When Rb2NaMnH6 (11-20) [P-3m1] (film 5.9 angstroms in thickness) is calculated with TASK, the largest local magnetic moment (spin contribution) is 3.759 μ_B.